DFT results

compound	symmetry	system	theory	result
beta-dichromium nitride(10-10) slab	-	d_slab = 16.3 Å	r²SCAN	mean NN distance 1.892 angstrom; height difference between the highest and lowest nuclei in the film 15.24 angstrom; shortest interatomic distance 1.814 angstrom
Ru2CoAl2(001) slab	I4/mmm, no. 139	d_slab = 7.0 Å	GGA-PBEsol	mean NN distance 2.496 angstrom; height difference between the highest and lowest nuclei in the film 5.274 angstrom; shortest interatomic distance 2.472 angstrom
LiTaRuSi(110) slab	F-43m, no. 216	d_slab = 6.4 Å	r²SCAN	mean NN distance 2.506 angstrom; height difference between the highest and lowest nuclei in the film 6.416 angstrom; shortest interatomic distance 2.442 angstrom
Au6Cu5In	-	(001) film, about 13 Å thick ({110} on the underlying cubic axes), with Ni for the outermost Au	GGA-PBEsol	mean NN distance 2.545 angstrom; height difference Δz between the highest and lowest atoms 10.66 angstrom; separation between a replacement atom and the closest atom in the rest of the thin film 2.440 angstrom
Zr2TiGeO8(010) slab	Cmmm, no. 65	d_slab = 10.0 Å	HSE	mean NN distance 1.925 angstrom; height difference between the highest and lowest nuclei in the film 9.061 angstrom; shortest interatomic distance 1.805 angstrom
ordered Ba0.5Sr0.5Ge(010) slab	Pmc21, no. 26	d_slab = 12.5 Å	r²SCAN	mean NN distance 2.921 angstrom; height difference between the highest and lowest nuclei in the film 11.36 angstrom; shortest interatomic distance 2.604 angstrom
MgZn2Se2Te(100) slab	Imm2, no. 44	d_slab = 4.1 Å	HSE	mean NN distance 2.444 angstrom; height difference between the highest and lowest nuclei in the film 2.852 angstrom; shortest interatomic distance 2.381 angstrom
Sc2BiO(100) slab	P4/nmm, no. 129	d_slab = 10.5 Å	r²SCAN	mean NN distance 2.328 angstrom; height difference between the highest and lowest nuclei in the film 8.916 angstrom; shortest interatomic distance 2.025 angstrom
Sc3Ir2Zn(101) slab	P4/mmm, no. 123	d_slab = 12.1 Å	r²SCAN	mean NN distance 2.702 angstrom; height difference between the highest and lowest nuclei in the film 10.89 angstrom; shortest interatomic distance 2.561 angstrom
Cs2HfCl4Br2(001) slab	C2/m, no. 12	d_slab = 12.2 Å	HSE	mean NN distance 2.766 angstrom; height difference between the highest and lowest nuclei in the film 9.547 angstrom; shortest interatomic distance 2.445 angstrom
Ca4O3F2(110) slab	C2/m, no. 12	d_slab = 12.6 Å	HSE	mean NN distance 2.209 angstrom; height difference between the highest and lowest nuclei in the film 12.26 angstrom; shortest interatomic distance 2.019 angstrom
Ta2Nb5Co6(10-11) slab	R-3m, no. 166	d_slab = 12.6 Å	r²SCAN	mean NN distance 2.500 angstrom; height difference between the highest and lowest nuclei in the film 11.84 angstrom; shortest interatomic distance 2.364 angstrom
Co2Ni8Zn(100) slab	C2/m, no. 12	d_slab = 6.1 Å	GGA-PBEsol	mean NN distance 2.351 angstrom; height difference between the highest and lowest nuclei in the film 5.160 angstrom; shortest interatomic distance 2.315 angstrom
Ge2Si10H3	-	2D form, chlorine replacing the outermost hydrogen	GGA-PBEsol	mean NN distance 2.247 angstrom; height difference Δz between the highest and lowest atoms 14.60 angstrom; separation between a replacement atom and the closest atom in the rest of the thin film 2.056 angstrom
ordered CoGa0.8Al0.2(101) slab	P4/mmm, no. 123	d_slab = 11.1 Å	GGA-PBEsol	mean NN distance 2.414 angstrom; height difference between the highest and lowest nuclei in the film 10.47 angstrom; shortest interatomic distance 2.347 angstrom
Pt2Ni3Al5(110) slab	P4/mmm, no. 123	d_slab = 6.3 Å	r²SCAN	mean NN distance 2.483 angstrom; height difference between the highest and lowest nuclei in the film 4.363 angstrom; shortest interatomic distance 2.384 angstrom